Calculated properties

- tetragonal Ca$_2$Pt$_3$CuGa$_4$ (space group P$\bar{4}$m2), neutral Ga-on-Pt antisite (GaPt) (4-fold site), 30-atom cell, from the pure elements: r²SCAN+D3(BJ) formation energy 0.99 eV
- tetragonal YPd$_7$Si$_2$ (space group I4/mmm), neutral H interstitial defect (H$_{i}$), 30-atom cell, from the pure elements: r²SCAN+D3(BJ)-ATM formation energy 0.12 eV
- monoclinic TiAl$_2$Cl$_8$ (space group C2/c), neutral Al-on-Ti antisite (AlTi), 44-atom cell, from the pure elements: r²SCAN+D3(BJ)-ATM (remark: doubtful: it includes the strain energy of another functional's geometry) formation energy 2.43 eV
- hexagonal Sc$_2$HfZn$_6$ (space group P6/mmm), neutral Sc-on-Zn antisite (ScZn), 27-atom cell, from the pure elements: PBEsol formation energy 1.29 eV
- TiNbW2Al12 (space group Pmmm), neutral W_Al center (site 1 of 6), 32-atom cell, from the pure elements: PBEsol formation energy 1.13 eV
- rhombohedral MgZr$_2$N (space group R3m), neutral O interstitial defect (O$_{i}$), 28-atom cell, from the pure elements: vdW-DF (remark: doubtful: it includes the strain energy of another functional's geometry) formation energy -5.02 eV
- monoclinic Y$_3$Ni$_8$Ag (space group Cm), neutral Ni monovacancy (VNi) (site 3 of 4), 36-atom cell, from the pure elements: r²SCAN+rVV10 formation energy 1.87 eV
- ZrPtGa2 (space group Pnma), neutral Pt vacancy, 32-atom cell, from the pure elements: PET-OMAD-S (machine-learned potential) formation energy 2.47 eV
- monoclinic CoNi$_3$Ge$_4$ (space group Pm), neutral Co monovacancy (VCo), 32-atom cell, from the pure elements: PET-OMat-S (machine-learned potential) formation energy 1.00 eV
- TiTa3O6 (space group R-3), neutral Ta interstitial, 40-atom cell, from the pure elements: MACE-MPA-0+D3(BJ) (machine-learned potential) formation energy 2.94 eV
- tetragonal CrAl (space group P4/nmm), neutral Al monovacancy (VAl), 32-atom cell, Al-rich: LAK (remark: doubtful: it includes the strain energy of another functional's geometry) formation energy 2.55 eV
- tetragonal TiNb$_{14}$Al (space group P4/mmm), neutral Nb monovacancy (VNb) (site 3 of 5), 32-atom cell, from the pure elements: r²SCAN+SOC formation energy 3.04 eV
- 3R-lithium titanium disulfide, neutral Ti monovacancy (VTi), 52-atom cell, from the pure elements: HSE06 (remark: doubtful: it includes the strain energy of another functional's geometry) formation energy 2.37 eV
- hexagonal La$_3$ZrSb$_5$ (space group P6$_3$/mcm), neutral Sb monovacancy (VSb) (8-fold site), 36-atom cell, from the pure elements: r²SCAN+rVV10 formation energy 1.63 eV
- YTiGe (space group I4/mmm), neutral Ti-on-Y antisite, 30-atom cell, from the pure elements: SevenNet-l3i5 (machine-learned potential) formation energy 0.65 eV
- hexagonal ZrPtGa (space group P6$_3$/mmc), neutral Zr-on-Pt antisite (ZrPt), 36-atom cell, from the pure elements: PBEsol (remark: doubtful) formation energy 2.18 eV
- tetragonal NiAg$_2$Zn$_5$ (space group I4/mmm), neutral Zn monovacancy (VZn) (13-fold site), 32-atom cell, from the pure elements: r²SCAN+rVV10 formation energy 0.16 eV
- orthorhombic Ba$_2$GaAsP (space group Pmmn), neutral As interstitial (As$_{i}$), 30-atom cell, from the pure elements: WC (remark: doubtful: it includes the strain energy of another functional's geometry) formation energy 0.16 eV
- trigonal CdHg$_2$Zn$_3$S$_6$ (space group P3m1), neutral Hg monovacancy (VHg) (site 1 of 2), 48-atom cell, from the pure elements: r²SCAN (remark: doubtful) formation energy 2.21 eV
- hexagonal V$_4$ZnC$_2$S (space group P$\bar{6}$m2), neutral Zn-on-C antisite (Zn$_{C}$), 32-atom cell, from the pure elements: r²SCAN formation energy 4.94 eV
- monoclinic ZrCu$_6$Ga$_6$ (space group C2/m), neutral Ga monovacancy (VGa) (site 2 of 3), 26-atom cell, from the pure elements: MACE-MPA-0 (machine-learned potential) formation energy 1.24 eV
- trigonal HfV$_3$Ga$_2$N$_2$ (space group P3m1), neutral vanadium-on-Hf antisite, 32-atom cell, from the pure elements: r²SCAN-L (remark: doubtful: it includes the strain energy of another functional's geometry) formation energy 0.33 eV
- ZrTeSe4 (space group C2/m), neutral Te vacancy, 36-atom cell, from the pure elements: HSE06+D3(BJ) (remark: doubtful: it includes the strain energy of another functional's geometry) formation energy 1.57 eV
- tetragonal Nb$_2$MoRu (space group P4/mmm), neutral Ru-on-Mo antisite (RuMo), 32-atom cell, from the pure elements: PBEsol formation energy 0.02 eV
- tetragonal Ba$_2$BiNbO$_6$ (space group I4/m), neutral O monovacancy (VO) (4-fold site), 40-atom cell, from the pure elements: HSE06 (remark: doubtful: it includes the strain energy of another functional's geometry) formation energy 3.71 eV
- tetragonal TiRuZn (space group I4mm), neutral Ru monovacancy (VRu), 27-atom cell, from the pure elements: TM (remark: doubtful: it includes the strain energy of another functional's geometry) formation energy 2.49 eV
- orthorhombic Ag$_5$Al (space group Cmmm), neutral Ag monovacancy (VAg) (site 2 of 3), 36-atom cell, Ag-rich: MACE-MPA-0 (machine-learned potential) formation energy 0.76 eV
- Ru2GeSn (space group P4/mmm), neutral Ru-on-Sn antisite, 32-atom cell, from the pure elements: SevenNet-l3i5 (machine-learned potential) (remark: doubtful: it relaxed to a cell whose proportions differ from the given one's by over 8%) formation energy -0.50 eV
- SrCu (space group Pnma), neutral Sr vacancy (site 2 of 2), 32-atom cell, Sr-rich: SevenNet-0 (machine-learned potential) formation energy 1.46 eV
- triclinic Y$_6$As$_2$Sb$_3$Bi (space group P$\bar{1}$), neutral Bi-on-Sb antisite (BiSb) (site 1 of 2), 36-atom cell, from the pure elements: r²SCAN formation energy 0.62 eV
- rhombohedral SrNiH$_6$ (space group R$\bar{3}$m), neutral H monovacancy (VH), 32-atom cell, from the pure elements: HSE06 (remark: doubtful: it includes the strain energy of another functional's geometry) formation energy 0.56 eV
- monoclinic HfSnPt$_2$Se$_8$ (space group C2/m), neutral Se monovacancy (VSe) (site 1 of 4), 24-atom cell, from the pure elements: OFR2 (remark: doubtful: it includes the strain energy of another functional's geometry) formation energy 2.14 eV